DFT results

SevenNet-0 (machine-learned potential) gives NbWRh₃Co₃ (P4̄m2, no. 115) a lowest optical-branch frequency at the BZ center (negative for an imaginary mode) of 66.00 cm⁻¹. MACE-MPA-0 (machine-learned potential) predicts that a sheet of BiSbSe₃ (remark: without LO-TO splitting) has a highest optical phonon frequency at Γ of 213 cm⁻¹. GGA-PBE gives GeAs2S2Te2 (Imm2) an enthalpy of formation of 0.0 eV atom⁻¹. rVV10 predicts that Sn₄S₂TeSe (Pm, no. 6) (remark: doubtful: the k-points may have missed a band edge, or a crossing of bands) has a CBM effective mass of 0.34 mₑ.